Calculated properties

Compound; System; Functional; Remark; Result
bare, unpassivated (10-10) AlN; "surface N atom (bonded to H and 3 Al; 0.1 Å above the adsorbate-free surface's top heavy atom) beside reacted acetylacetone (enol) (split into C5H7O2 (on Al and N) and H (on N)), at a coverage of 1.08/nm²"; HSE06 ΔSCF on r²SCAN+rVV10 geometries; "its lab check passed, but had no case like this; other products may be lower"; "core-level N 1s binding energy (from the vacuum level of the adsorbate-free surface, calibrated to one measured line) 402.32 eV; core-level N 1s binding-energy shift (relative to the substrate's own line) 1.20 eV"
gas-phase dissociation ZrCp(NMe2)2⁺ → Zr(NMe2)2 + Cp⁺; -; ωB97M-V//ωB97X-D3(BJ); "not checked against measurements; a ground state's spin is unsure; spin-contaminated"; dissociation energy at 0 K 7.55 eV